[RPBE] eta2-CuAl (C2/m), (010) surface (remark: on (010), next to Al): barrier to splitting gaseous H2O in RPBE = 0.24 eV, barrier to splitting adsorbed H2O in RPBE = 0.41 eV, transition-state energy for splitting H2O in RPBE = 0.24 eV, energy of H2O's fragments side by side in RPBE = -1.03 eV
[r2SCAN+rVV10] CdGe3Te4 (Pm, no. 6): density = 6.42 g/cm³, energy above competing phases = 58 meV/atom, cohesive energy = 3.06 eV/atom, states at Fermi level = 0.06 per eV per atom
[LDA] BaAu5 (P6/mmm, no. 191), compare: mixture: computed band gap in LDA = 0.00 eV [experiment: band gap = 0 eV (a metal, no gap)]
[a search for surface states (r2SCAN+rVV10)] Cu2MgSiTe4 (I-42m, no. 121), face: (1 0 2): computed part of the gap that surface states fill = 0.72 eV, computed reach of filled surface states into the gap = 0.00 eV, computed reach of empty surface states into the gap = 0.72 eV
[DD-r2SCANH with spin-orbit coupling] Sr6HfO8 (Fm-3m, no. 225): excess of the least direct gap over the band gap by DD-r2SCANH = 0.00 eV
[r2SCAN] Ti3Te2 (I4/mmm, no. 139): density = 5.79 g/cm³, energy above competing phases = 76 meV/atom, cohesive energy = 4.35 eV/atom, states at Fermi level = 0.64 per eV per atom
[r2SCAN+rVV10] ZrTaTe4 (P-3m1, no. 164): net magnetic moment = 0.00 μB per atom
[r2SCAN] NiPdSi2 (Pmc21), dilute As solute: heat of solution of As = 0.60 eV, heat of solution of As at saturation = 0.76 eV, change of volume by one atom of As = 3.9 Å³, excess of the heat at saturation over that from the element = 0.16 eV
[r2SCAN] Ti6PtBi (Pm-3, no. 200), (321) surface plane: work function = 3.64 eV
[the study of doping limits (r2SCAN, against HSE06's band edges)] ZnSiAsP (I2_12_12_1, no. 24): n-type doping limit below the conduction-band bottom = 0.157 eV, p-type doping limit above the valence-band top = -0.20 eV
[DD-RSH-CAM with spin-orbit coupling] SrCaSn (Pnma, no. 62): computed band gap = 0.58 eV
[r2SCAN] NaLa16Cu15Sb32 (I-42m, no. 121): density = 7.26 g/cm³, energy above competing phases = 14 meV/atom, cohesive energy = 4.02 eV/atom, states at Fermi level = 0.37 per eV per atom
[r2SCAN] Mn2ScO6 (P-31m, no. 162) (remark: with most of the surface rearranged): elongation of the equilibrium shape = 1
[HSE06] Gd2(CN2)NI (Cmmm, no. 65): computed band gap = 2.63 eV
[r2SCAN] Sc2SnO5 (C2/c), (010) surface: surface energy = 1.01 J/m²
[GW (G₀W₀@r2SCAN)] sodalite-type tetracalcium trialuminate, start: r²SCAN: computed band gap = 6.75 eV
[PBEsol] Ti3Ge2 (P4/mbm, no. 127), (201) surface plane: work function = 4.43 eV
[r2SCAN] Fe6Co (R-3m, no. 166), (11-26) surface plane: work function = 3.92 eV
[r2SCAN+rVV10] testibiopalladite (PdSbTe): shear modulus = 38 GPa, Young's modulus = 100 GPa
[G₀W₀@r2SCAN, with the vacuum from r2SCAN] Ra3V4O13 (C2/c), (100) surface (remark: about 2.1 eV more on a face of like energy): electron affinity by G0W0 at the most stable face = 1.39 eV, ionisation energy by G0W0 at the most stable face = 6.90 eV
[r2SCAN] FePd6 (C2/m, no. 12), (111) surface plane: adsorption energy of H by r2SCAN = -0.59 eV, adsorption energy of CO by r2SCAN = -1.343 eV, adsorption energy of H less that of CO by r2SCAN = 0.75 eV
[HSE06] Sr4HfO6 (R-3c, no. 167): computed least direct gap = 5.37 eV
[HSE06 with spin-orbit coupling] 3R-molybdenum diselenide: excess of the least direct gap over the band gap by HSE06 with spin-orbit coupling = 0.35 eV, narrowing of HSE06's band gap by spin-orbit coupling = 0.04 eV
[r2SCAN0] Sr24Hf5MoO36 (P-3) (remark: the magnetic order is undecided): net magnetic moment = 0.03 μB per atom